{"formula": "substrate-free HfO₂ film with a thickness of 5 cation layers, cut parallel to the (111) plane of the polar Pca21 crystal", "case": "unpassivated film, in-plane lattice biaxially strained by -3%, c is the polar axis, surface names follow its pre-relaxation polarization", "xc": "PBEsol on r2SCAN+rVV10 geometries", "remark": "not checked against measurements", "total energy of the uncleaved crystal at matching strain relative to that of undeformed monoclinic bulk (space group P21/c) [meV per cation]": 143.3}
{"formula": "(111)-cut slab of cubic ZrO₂ (P-43m) with 5 cationic layers and vacuum on both sides", "case": "at +3% biaxial strain, bare, held to its symmetry", "xc": "PBEsol on r2SCAN+rVV10 geometries", "remark": "not checked against measurements", "total energy of the uncleaved crystal at matching strain relative to that of undeformed monoclinic bulk (space group P21/c) [meV per cation]": 155.5}
{"formula": "freestanding (110)-oriented tetragonal Hf₀.₅Zr₀.₅O₂ (P42/nmc) thin film with a thickness of 6 cation layers", "case": "bare slab biaxially strained by -1.5%, Hf and Zr on alternating cation planes, indices based on a 3.6 × 3.6 × 5.2 Å unit cell", "xc": "r2SCAN on r2SCAN+rVV10 geometries", "remark": "not checked against measurements", "total energy of the uncleaved crystal at matching strain relative to that of undeformed monoclinic bulk (space group P21/c) [meV per cation]": 144.7}